DFT results

We ran DFT (PBEsol) on O₇Si₂SnZr in C2 and found that its lowest optical phonon frequency at Γ (imaginary shown as negative) is 47.72 1/cm, its average high-frequency dielectric constant is 4.236 and its long-wavelength refractive index n_∞ averaged over polarisation directions is 2.058.
We ran hybrid DFT (HSE06) on CoPPd in P4/nmm and found that its volume is 12.2 Å^3/atom.